Calculated properties

| formula | space group | case | functional | remark | result |
|---|---|---|---|---|---|
| cluster of 4 Ni atoms on Ti(0001) | - | lowest-energy 2D structure, lying flat | PBEsol | the program warned about an electronic state; the slab's magnetism may be an artefact | shortest Ni-Ni distance in the cluster 2.48 Å; closest contact with a surface Ti atom 2.29 Å; sum of the Hirshfeld spin moments of the cluster atoms 0.0 μ_B; E_adh, frozen free-cluster reference (positive = bound) 16.96 eV |
| alpha-Al2O3 | R-3c | Ru on Al's site, in its lowest form at each charge | HSE06 | not checked against measurements | E_f(strained) − E_f(unstrained) for q = -1 at EF = E_VBM, hydrostatic ΔV/V0 = -1.5% 193 meV; E_f(strained) − E_f(unstrained) for q = -1 at EF = E_VBM, hydrostatic ΔV/V0 = +1.5% -186 meV; formation energy at -2% (001) biaxial strain relative to the unstrained crystal, charge state -1, Fermi level at the valence band maximum 306 meV; formation energy at +2% (001) biaxial strain relative to the unstrained crystal, charge state -1, Fermi level at the valence band maximum -564 meV; formation enthalpy change of the defect in charge state -1 with uniaxial loading along [100] to -1% strain, preferred orientation, Fermi energy at the valence-band edge 55 meV; formation enthalpy change of the defect in charge state -1 with uniaxial loading along [100] to +1% strain, preferred orientation, Fermi energy at the valence-band edge -98 meV |
| wurtzite ZnO | P63mc | Re on Zn's site | DD-RSH-CAM | - | PL band width W(300 K) for hole capture by the +2 state 0.63 eV |
| bare Ru(0001) | - | tricarbonyl(trimethylenemethane)ruthenium adsorbed on a full inhibitor layer of (dimethylamino)trimethylsilane (bound by SiMe3(NMe2) → SiC5H14N* + ½ H2; 1.9 per nm²), 1.57 nm² cell, gas at 10 Pa | transition-state theory on optB88-vdW//r2SCAN+rVV10 | not checked against measurements; it binds more strongly between the inhibitors; with estimated vibrations | log10 θeq of the intact molecule at 250 °C, neglecting reactions -10.7 |
| one W atom on free-standing monolayer 1H-WSe2 with a vacancy of one W and three of its Se neighbours (cut from the upper face) | - | most stable binding configuration | r2SCAN+rVV10 | - | h above the central plane of the sheet -0.18 Å; Bader charge of W 0.74 e; Hirshfeld magnetic moment of W 0.00 μ_B; net magnetic moment (spin) 0 μ_B; closest W–Se distance 2.47 Å; closest W-W contact 3.02 Å |
| amorphous In-Zn mixed oxide with a molar In-to-Zn ratio of 1:2 | - | In atom (bonded to 5 O; to 6 O without the defect; 2.39 Å from the defect) at an O vacancy (charge +2; the missing O was bonded to 4 In; nearest metals In at 2.1 Å, In at 2.2 Å, In at 2.4 Å, In at 2.8 Å and Zn at 3.0 Å) | HSE06 on r2SCAN geometries | such values missed their lab check, which had only other elements; a learned potential made the glass; includes a lasting rearrangement of the glass | indium-115 quadrupolar coupling C_Q -296 MHz |
| amorphous InGaZnO_x (In/Ga/Zn molar ratio 1/3/2) | - | O atom (bonded to 3 In and 1 Zn at 1.94 to 2.25 Å), sample 3, generated by quenching, no defect introduced | r²SCAN | such values missed their lab check; a learned potential made the glass | C_Q(¹⁷O) 1.84 MHz; EFG asymmetry parameter η 0.48 |
| the gas-phase reaction vtms → Si(CH2)(CH3)(CHCH2) + CH4 | - | vtms: vinyltrimethylsilane, SiC5H12 | CCSD(T)//PBE0-D3(BJ) | the same calculation in ωB97M-V missed its lab check on main-group barriers | enthalpy of activation at 298 K for a single step 372.3 kJ mol⁻¹ |
| amorphous InGaZnO_x (In/Ga/Zn molar ratio 1/1/2) | - | O atom (bonded to 1 Ga and 2 Zn at 1.83 to 1.94 Å), sample 4, generated by quenching, no defect introduced | LAK on r2SCAN geometries | such values missed their lab check; a learned potential made the glass | C_Q(¹⁷O) 4.60 MHz |
| the gas-phase dissociation SiClI → SiCl + I | - | - | CCSD(T)//ωB97X-D3(BJ) | not checked against measurements | ΔE_diss(0 K) 2.86 eV |
| gas-phase oxidative addition Ir(EtCp) + CH4 → IrH(EtCp)(CH3) | - | - | transition-state theory with Eckart tunneling on PW6B95-D3(BJ)//ωB97X-D3(BJ) | the same calculation in ωB97M-V missed its lab check on rates; needs a change of spin, so may be far slower; overstated, as the saddle lies below the reactants; may be far slower at low pressure; strong spin-orbit coupling is left out | log10 of the singlet-channel high-pressure limiting rate coefficient in cm³ molecule⁻¹ s⁻¹ at 100 °C -9.3; log10 of the singlet-channel high-pressure limiting rate coefficient in cm³ molecule⁻¹ s⁻¹ at 200 °C -9.3; log10 of the singlet-channel high-pressure limiting rate coefficient in cm³ molecule⁻¹ s⁻¹ at 300 °C -9.6; log10 of the singlet-channel high-pressure limiting rate coefficient in cm³ molecule⁻¹ s⁻¹ at 400 °C -10.1 |
| gas-phase reaction IrO2 → Ir + O2 | - | - | r2SCAN-D4//PBE0-D3(BJ) | not checked against measurements; spin-orbit coupling is treated only roughly | 298 K enthalpy of reaction 483.9 kJ mol⁻¹ |
| OH-terminated amorphous HfO2 (6.7 OH nm⁻²) | - | HfCl4 adsorbed on a full inhibitor layer of trimethoxy(propyl)silane (bound by Si(nPr)(OMe)3 + H* → SiC5H13O2* + CH4O; 2.5 per nm²), lateral cell area: 1.19 nm² | transition-state theory on HSE06-D3(BJ)//r2SCAN+rVV10 | not checked against measurements; it binds more strongly between the inhibitors; one patch of a glass that a learned potential made; rates may be too high at low temperature; with estimated vibrations | Arrhenius desorption activation energy of the intact molecule at 250 °C 1.08 eV; lg(k_des/s⁻¹), molecular desorption, T = 150 °C 5.3; lg(k_des/s⁻¹), molecular desorption, T = 250 °C 7.8; lg(k_des/s⁻¹), molecular desorption, T = 350 °C 9.4 |
| gas-phase dissociative electron attachment e⁻ + InCl2(OMe) → InCl2 + OCH3⁻ | - | - | ωB97M-V//ωB97X-D3(BJ) | not checked against measurements | reaction threshold energy from thermochemistry at 0 K 1.38 eV |
| amorphous In-Zn mixed oxide with a molar In-to-Zn ratio of 2:1 | - | 96 O atoms, sample 2, generated by quenching, no defect introduced | LAK on r2SCAN geometries | such values missed their lab check; a learned potential made the glass | mean absolute ¹⁷O NQCC (C_Q) over all O nuclei 2.49 MHz; mean absolute value of C_Q (e²qQ/h) for ¹⁷O at the 20 sites bound to 3 metal centres 3.87 MHz; mean absolute value of C_Q (e²qQ/h) for ¹⁷O at the 75 sites bound to 4 metal centres 2.12 MHz |
| transition structure for RhH(CH2CHCH2)Cl(CO)2 formation from Rh(CH2CHCH2)(CO)2 and HCl by gas-phase oxidative addition | - | reaction path with spin multiplicity 1 | ωB97X-D3(BJ) | - | distance between the Cl and H atoms of the bond being broken 1.74 Å; Cl-H Mayer bond order (breaking bond) 0.33; interatomic distance R(Rh-Cl) of the incipient bond 2.51 Å; MBO of the forming Rh–Cl bond 0.61; interatomic distance R(Rh-H) of the incipient bond 1.59 Å; MBO of the forming Rh–H bond 0.58 |
| tellurium-doped 4H-SiC (P6_3mc) with [Te_Si] = 3.8×10²⁰ cm⁻³ (0.781% of that sublattice) | - | charge-neutral periodic doping, hexagonal site bonded to 4 carbon atoms, cell fixed to the undoped r2SCAN lattice, dopant site symmetry 3m, no spin-orbit interaction | TASK on r2SCAN geometries | not checked against measurements; another form is close in energy, and other methods may prefer it | ΔE_VBM (doped minus undoped, host cores aligned) -0.014 eV; valence-band-edge spectral weight after doping 99 %; Te character at the top of the valence band 0.2 %; CBM shift upon doping, with host-core alignment 0.001 eV; spectral weight PKm(k) of the conduction band edge state 92 %; fraction of the conduction band edge state on tellurium 1.8 % |
| non-crystalline InGaZnO4 formed by cooling at 3 kelvin per picosecond | - | O atom (bonded to 2 Ga and 1 Zn; 2.88 Å from the defect) at an O vacancy (charge +2; the missing O was bonded to 1 In, 1 Ga and 1 Zn; nearest metals Zn at 2.2 Å, Ga at 2.5 Å, In at 2.7 Å, Ga at 3.2 Å and In at 3.4 Å) | r²SCAN | not checked against measurements; a learned potential made the glass; without the cell's charged background, about 0.2 eV higher per unit of positive charge; with the core hole its sign may differ | initial-state O 1s core-level binding energy shift relative to the O average in the defect-free film 0.71 eV; O 1s binding energy shift in the initial-state approximation, relative to the same atom without the defect 0.60 eV |
| CsCl-type MgRh | Pm-3m | r2SCAN structure | r²SCAN | - | Fermi velocity averaged over the Fermi surface 8.17 ×10⁵ m/s |
| OH-terminated amorphous SiO2 (4.1 OH nm⁻²) | - | MoO2Cl2 adsorbed on a full inhibitor layer of pinacolborane (bound by HBpin + H* → BC6H12O2* + H2; 2.8 per nm²), 1.45 nm² surface unit cell, gas-phase pressure of 10 Pa | transition-state theory on r2SCAN+rVV10 | not checked against measurements; one patch of a glass that a learned potential made; the reference layer relaxed to a lower form; the slab has a lower form; with estimated vibrations | log10 θeq of the intact molecule at 400 °C, neglecting reactions -9.9 |
| (001)-oriented anatase TiO2/SiO2 superlattice | - | 2 and 2 cation planes in turn, stress-free, space group P21/m, the ideal anatase cell's axes a ≤ b, single domain at 0 K and fixed strain | LDA | the same calculation in r2SCAN+rVV10 missed its lab check | isotropic average of the static dielectric tensor 13.7; out-of-plane static relative permittivity 10.6; static relative permittivity along the a axis 15.9; static relative permittivity along the b axis 14.4; zero-frequency relative permittivity for E ∥ c 10.7 |
| vacuum-separated ZrO2 (111) slab containing 5 cation planes and constructed from the non-centrosymmetric orthorhombic structure (space group Pca2_1) | - | ε_biaxial = +1.5%, bare slab, polar axis ∥ [001] | r2SCAN+rVV10 | not checked against measurements; includes the effect of the field from its faces' net charge | surface excess energy per unit area, averaged over both sides and referenced to the equally strained crystal 1.610 J/m²; total energy referenced to the zero-strain bulk monoclinic phase (space group P21/c) 524.9 meV per cation |
| amorphous InGaZnO_x (In/Ga/Zn molar ratio 2/1/3) | - | O atom (bonded to 2 In and 1 Zn; 1.65 Å from the defect) at interstitial H (charge +1; as a hydroxyl; nearest metals Zn at 2.5 Å, In at 2.7 Å, In at 2.7 Å, In at 2.7 Å and Zn at 2.9 Å) | HSE06 on r2SCAN geometries | such values missed their lab check; a learned potential made the glass; includes a lasting rearrangement of the glass | C_Q(¹⁷O) -4.07 MHz |
| H/Si0.5Ge0.5(100)-(2×1) with two H per dimer, one on each atom | - | Al atom (in C2H6Al; bonded to 2 C, and to Ge of the surface) of reacted AlMe3 (split into C2H6Al (on Ge) and CH3 (on Si)), θ = 0.82 nm⁻² | r2SCAN ΔSCF on r2SCAN+rVV10 geometries | its lab check passed, but had no case like this; one random arrangement of the alloy; its calibration, in a metal, may not carry over; other products may be lower | aluminum 2p3/2 ionisation energy referred to the adsorbate-free surface's vacuum level after calibration against a single measured line 77.65 eV |
| GaSb | F-43m | P on Sb's site at the coherent twin boundary on (111), rotational twin, charge state 0 | r²SCAN | not checked against measurements | E_seg at the site nearest the fault plane, negative for binding 0.023 eV; segregation energy at the lowest-energy site near the fault (negative = bound) 0.001 eV; change in fault energy per 1% of sites, estimated for a dilute random solid solution -0.1 mJ/m² |
| diamond-cubic Ge | - | Cl(i) center, μi = μi(pure element) for every species | HSE06 | an unsure finite-size correction; a lower state may be missing; not checked against measurements | formation energy with the Fermi level at midgap 2.02 eV; favored charge state for the Fermi level at the gap center 1 e; E_f(q = +1, EF = E_VBM) 1.64 eV |
| amorphous InGaZnO_x (In/Ga/Zn molar ratio 10/1/1) | - | Ga atom (bonded to 5 O at 1.85 to 2.09 Å), sample 4, generated by quenching, no defect introduced | HSE06 on r2SCAN geometries | such values missed their lab check; a learned potential made the glass | ⁷¹Ga quadrupolar coupling constant C_Q 11.7 MHz |
| gaseous SiH(vinyl) | - | name: hydrido(vinyl)silicon | ωB97M-V without VV10//ωB97X-D3(BJ) | not checked against measurements | mean static electronic polarizability ⟨α⟩ 8.98 Å3 |
| interstitial H in amorphous In-Ga oxide (In:Ga = 1:2) | - | mean over sites | HISS | a learned potential made the glass; not checked against measurements; some of its traps are shallow in r2SCAN, and may ionise in a larger cell | (-/+) level's depth below the conduction band minimum -0.23 eV; +1/-1 defect level depth below the conduction band edge (positive = below EC), after any hop to a lower-energy site in each charge state -0.24 eV |
| 2H-MoS2 | P63/mmc | Sn on Mo's site | DD-RSH-CAM | - | (-/0) level relative to the valence band maximum 0.35 eV; (-/0) level's depth below the conduction band minimum 1.12 eV; (2-/-) level relative to the valence band maximum 0.95 eV; (2-/-) level's depth below the conduction band minimum 0.52 eV |
| reaction Ir(C2H4)2Cp(g) + 49/2 O3(g) → Ir(s) + 9 CO2(g) + 49/2 O2(g) + 13/2 H2O(g) | - | - | CCSD(T) with measured sublimation enthalpies | - | reaction enthalpy at 298 K -91.90 eV |
| elementary step AlHI* → AlI* + H* at the Al/Co-terminated (110) surface of CoAl | - | - | rev-vdW-DF2 | this method missed its lab check | Ea from the adsorbed reactant 0.01 eV |